Computed values

compound, symmetry, system, functional, result
Zr2PdP3, "P-4m2, tetragonal", -, PET-MAD-S 1.6 (machine-learned potential), volume 17.5 Å3/atom
W2MoPt, "Pmmm, orthorhombic", -, OFR2, volume 15.5 Å3/atom
gamma-TiAl, P4/mmm, -1% uniaxial strain along [001], BEEF-vdW, "near-Fermi-level density of states (DOS, window half-width ≈ 0.2 eV) 0.925 states/eV per atom; ⟨v_F⟩ 3.582 10⁵ m/s; energy difference ΔE with respect to the unstrained lattice 0.630 meV/atom; uniaxial stress (+ tensile, − compressive) -1.148 GPa"
ordered Sc0.25Al0.75N, "Amm2, orthorhombic", -1% biaxial strain parallel to (010), DFT (r2SCAN), energy difference ΔE with respect to the unstrained lattice 2.697 meV/atom; average in-plane stress (σ_xx + σ_yy)/2 (tensile > 0) -3.556 GPa
WPd3, "I4/mmm, tetragonal", [110] axis strained uniaxially by +1%, hybrid DFT (HSE06), lowest zone-center optical phonon frequency (negative if imaginary) 112.7 cm⁻¹
MoWOF8, "Cm, monoclinic", -, HISS, magnetic moment 0.18 μB/atom
SrYAu2Zn2, C2/m, -, SG4, "near-Fermi-level density of states (DOS, window half-width ≈ 0.4 eV) 0.649 states/eV per atom"
Hf3Mo, Immm, on the lattice of Ti3Mo, hybrid DFT (HSE06), "near-Fermi-level density of states (DOS, window half-width ≈ 0.2 eV) 0.706 states/eV per atom; ⟨v_F⟩ 4.905 10⁵ m/s"